With DFT-r2SCAN, we obtain for a Zn atom (bonded to 4 O; to 5 O without the defect; 2.73 Å from the defect) at an O vacancy (charge +2; the missing O was bonded to 1 In, 1 Ga and 1 Zn; nearest metals In at 2.3 Å, Zn at 2.7 Å, Zn at 2.7 Å, Ga at 3.2 Å and Ga at 3.4 Å) in In-Ga-Zn oxide (amorphous, 4:2:3 metal atomic ratio) (remark: such values missed their lab check; a learned potential made the glass; includes a lasting rearrangement of the glass) a ⁶⁷Zn quadrupolar coupling constant C_Q of 37.9 MHz and an EFG asymmetry parameter η of 0.31. With LAK on r2SCAN geometries, we obtain for a Zn atom (bonded to 4 O; 3.47 Å from the defect) at an O vacancy with one H 2.4 Å away (charge -1; as H on metal; the missing O was bonded to 2 In and 2 Zn; the metals nearest to the vacant site are In at 1.8 Å, Zn at 2.2 Å, In at 2.4 Å, Zn at 2.4 Å and Zn at 3.5 Å) in amorphous indium-zinc oxide (1:2 In:Zn) (remark: such values missed their lab check; a learned potential made the glass; it may ionize in a larger cell; metals trap two of the electrons, and in HSE06 such forms are almost never as stable as charge +1) a ⁶⁷Zn quadrupolar coupling constant C_Q of -22.6 MHz. Calculations on a Zn atom (bonded to 5 O; 2.84 Å from the defect) at an O vacancy holding two H (charge +2; as one H on metal and a hydroxyl; the missing O was bonded to 1 In, 2 Ga and 1 Zn; nearest metals Ga at 1.8 Å, Ga at 2.3 Å, In at 2.4 Å, Zn at 2.8 Å and Ga at 3.4 Å) in amorphous In-Ga-Zn oxide (In:Ga:Zn = 2:3:1) with LAK on r2SCAN geometries (remark: such values missed their lab check; a learned potential made the glass) yield a ⁶⁷Zn quadrupolar coupling constant C_Q of 22.4 MHz. Calculations on a Zn atom (bonded to 4 O; 3.81 Å from the defect) at an O vacancy (charge +2; the missing O was bonded to 3 Ga and 1 Zn; nearest metals Ga at 1.9 Å, Ga at 2.3 Å, Zn at 2.5 Å, Ga at 2.8 Å and Ga at 3.0 Å) in amorphous Ga-Zn oxide (Ga:Zn = 5:1) with LAK on r2SCAN geometries (remark: such values missed their lab check; a learned potential made the glass; includes a lasting rearrangement of the glass) yield a ⁶⁷Zn quadrupolar coupling constant C_Q of -21.0 MHz. With DFT-r2SCAN, we obtain for a Zn atom (bonded to 5 O; 2.87 Å from the defect) at an O vacancy with one H 3.7 Å away (charge -1; as H on metal; the missing O was bonded to 3 In; the metals nearest to the vacant site are In at 1.9 Å, In at 2.0 Å, In at 2.4 Å, In at 2.7 Å and Zn at 4.0 Å) in amorphous indium-zinc oxide (5:1 In:Zn) (remark: such values missed their lab check; a learned potential made the glass; the structure isn't a minimum in HSE06; it may ionize in a larger cell; metals trap two of the electrons, and in HSE06 such forms are almost never as stable as charge +1) a ⁶⁷Zn quadrupolar coupling constant C_Q of 33.9 MHz and an EFG asymmetry parameter η of 0.70. Calculations on a Zn atom (bonded to 4 O at 1.95 to 2.01 Å) in amorphous gallium-zinc oxide (1:1 Ga:Zn) (melt-quench model no. 5, without defects) with r2SCAN with semicore states (remark: such values missed their lab check; a learned potential made the glass) yield a ⁶⁷Zn quadrupolar coupling constant C_Q of 33.8 MHz. With DFT-r2SCAN, we obtain for a Zn atom (neighbours O at 1.97, 2.09, 2.12 and 2.21 Å; H at 1.64 Å; nearest metal In at 2.79 Å; 1.64 Å from the defect) at interstitial H (charge -1; as H on metal; nearest metals Zn at 1.6 Å, In at 1.9 Å, Ga at 2.8 Å, In at 2.9 Å and Ga at 3.0 Å) in In-Ga-Zn oxide (amorphous, 4:1:1 metal atomic ratio) (remark: such values missed their lab check; a learned potential made the glass; usually not the lowest form at this charge; includes a lasting rearrangement of the glass) a ⁶⁷Zn quadrupolar coupling constant C_Q of 29.2 MHz and an EFG asymmetry parameter η of 0.83. With HSE06 on r2SCAN geometries, we obtain for a Zn atom (bonded to 4 O; 3.77 Å from the defect) at interstitial H (charge -1; as a hydroxyl; nearest metals Zn at 2.5 Å, Ga at 2.7 Å, Zn at 2.7 Å, In at 2.9 Å and In at 2.9 Å) in In-Ga-Zn oxide (amorphous, 2:1:3 metal atomic ratio) (remark: such values missed their lab check; a learned potential made the glass; it may ionize in a larger cell; metals trap two of the electrons, and in HSE06 such forms are almost never as stable as charge +1; includes a lasting rearrangement of the glass) a ⁶⁷Zn quadrupolar coupling constant C_Q of 31.4 MHz. Calculations on a Zn atom (bonded to 4 O; 2.71 Å from the defect) at an O vacancy holding one H (charge -1; as H on metal; the missing O was bonded to 2 Ga and 1 Zn; nearest metals Zn at 1.8 Å, Ga at 1.9 Å, Ga at 2.1 Å, Zn at 2.7 Å and Ga at 3.4 Å) in amorphous gallium-zinc oxide (1:2 Ga:Zn) with HSE06 on r2SCAN geometries (remark: such values missed their lab check; a learned potential made the glass; metals trap two of the electrons, and in HSE06 such forms are almost never as stable as charge +1) yield a ⁶⁷Zn quadrupolar coupling constant C_Q of -18.2 MHz. With DFT-r2SCAN, we obtain for a Zn atom (bonded to 4 O; 3.99 Å from the defect) (the lower in coupling of 2 such) at an O vacancy with one H 3.0 Å away (charge -1; as H on metal; the missing O was bonded to 1 In and 3 Zn; the metals nearest to the vacant site are Zn at 1.4 Å, Zn at 1.5 Å, In at 2.1 Å, Zn at 2.5 Å and Zn at 3.2 Å) in amorphous In-Zn oxide (In:Zn = 1:3) (remark: such values missed their lab check; a learned potential made the glass; it may ionize in a larger cell; metals trap two of the electrons, and in HSE06 such forms are almost never as stable as charge +1) a ⁶⁷Zn quadrupolar coupling constant C_Q of -12.8 MHz and an EFG asymmetry parameter η of 0.65. Calculations on a Zn atom (with a share of the trapped electrons; neighbours O at 1.95, 1.99 and 2.13 Å; nearest metal In at 2.60 Å; 3.48 Å from the defect) at interstitial H (charge -1; as a hydroxyl; nearest metals Zn at 2.4 Å, In at 2.8 Å, In at 2.9 Å, In at 3.0 Å and In at 3.1 Å) in amorphous In-Zn oxide (In:Zn = 2:1) with DFT-r2SCAN (remark: such values missed their lab check; a learned potential made the glass; metals trap two of the electrons, and in HSE06 such forms are almost never as stable as charge +1) yield a ⁶⁷Zn quadrupolar coupling constant C_Q of 28.6 MHz and an EFG asymmetry parameter η of 0.46. Calculations on a Zn atom (bonded to 4 O; 2.85 Å from the defect) at an O vacancy (charge 0; the missing O was bonded to 2 In and 2 Zn; nearest metals Zn at 1.7 Å, In at 1.9 Å, In at 2.3 Å, Zn at 2.3 Å and Zn at 2.9 Å) in amorphous In-Zn oxide (In:Zn = 1:5) with HSE06 on r2SCAN geometries (remark: such values missed their lab check; a learned potential made the glass; it may ionize in a larger cell) yield a ⁶⁷Zn quadrupolar coupling constant C_Q of -16.9 MHz. Calculations on a Zn atom (bonded to 4 O; 3.85 Å from the defect) at an O vacancy (charge 0; the missing O was bonded to 1 Ga and 2 Zn; nearest metals Ga at 1.5 Å, Zn at 1.5 Å, Zn at 1.8 Å, Ga at 3.1 Å and Zn at 3.2 Å) in amorphous gallium-zinc oxide (1:5 Ga:Zn) with DFT-r2SCAN (remark: such values missed their lab check; a learned potential made the glass) yield a ⁶⁷Zn quadrupolar coupling constant C_Q of 23.9 MHz and an EFG asymmetry parameter η of 0.82. Calculations on a Zn atom (bonded to 4 O at 1.98 to 2.00 Å) in In-Ga-Zn oxide (amorphous, 5:1:6 metal atomic ratio) (melt-quench model no. 7, without defects) with LAK on r2SCAN geometries (remark: such values missed their lab check; a learned potential made the glass) yield a ⁶⁷Zn quadrupolar coupling constant C_Q of -13.1 MHz. Calculations on a Zn atom (bonded to 4 O at 1.93 to 2.03 Å) in In-Ga-Zn oxide (amorphous, 1:3:6 metal atomic ratio) (melt-quench model no. 6, without defects) with LAK on r2SCAN geometries (remark: such values missed their lab check; a learned potential made the glass) yield a ⁶⁷Zn quadrupolar coupling constant C_Q of 26.9 MHz. Calculations on a Zn atom (bonded to 4 O; 3.93 Å from the defect) at interstitial H (charge -1; as a hydroxyl; nearest metals Zn at 2.5 Å, In at 2.6 Å, In at 2.8 Å, Zn at 2.8 Å and In at 3.5 Å) in amorphous indium-zinc oxide (1:1 In:Zn) with DFT-r2SCAN (remark: such values missed their lab check; a learned potential made the glass; it may ionize in a larger cell; metals trap two of the electrons, and in HSE06 such forms are almost never as stable as charge +1; includes a lasting rearrangement of the glass) yield a ⁶⁷Zn quadrupolar coupling constant C_Q of 20.4 MHz and an EFG asymmetry parameter η of 0.39. With HSE06 on r2SCAN geometries, we obtain for a Zn atom (bonded to 4 O and 1 H; to 4 O without the defect; 2.11 Å from the defect) at interstitial H (charge -1; as H on metal; nearest metals Ga at 1.6 Å, Zn at 2.1 Å, Ga at 2.3 Å, Ga at 2.9 Å and Ga at 3.1 Å) in amorphous gallium-zinc oxide (2:1 Ga:Zn) (remark: such values missed their lab check; a learned potential made the glass; usually not the lowest form at this charge; includes a lasting rearrangement of the glass) a ⁶⁷Zn quadrupolar coupling constant C_Q of -24.4 MHz. Calculations on a Zn atom (bonded to 4 O at 1.95 to 2.07 Å) in In-Ga-Zn oxide (amorphous, 1:1:2 metal atomic ratio) (melt-quench model no. 8, without defects) with r2SCAN with semicore states (remark: such values missed their lab check; a learned potential made the glass) yield a ⁶⁷Zn quadrupolar coupling constant C_Q of -22.5 MHz. Calculations on a Zn atom (bonded to 5 O; 2.90 Å from the defect) at interstitial H (charge +1; as a hydroxyl; nearest metals Zn at 2.6 Å, In at 2.6 Å, In at 2.7 Å, Zn at 2.9 Å and Ga at 3.2 Å) in amorphous InGaZnO4 (cooled at 270 K/ps) with LAK on r2SCAN geometries (remark: such values missed their lab check; a learned potential made the glass; includes a lasting rearrangement of the glass) yield a ⁶⁷Zn quadrupolar coupling constant C_Q of 11.5 MHz. Calculations on a Zn atom (bonded to 5 O at 1.96 to 2.47 Å) in In-Ga-Zn oxide (amorphous, 3:2:1 metal atomic ratio) (melt-quench model no. 4, without defects) with r2SCAN with semicore states (remark: such values missed their lab check; a learned potential made the glass) yield a ⁶⁷Zn quadrupolar coupling constant C_Q of 13.5 MHz.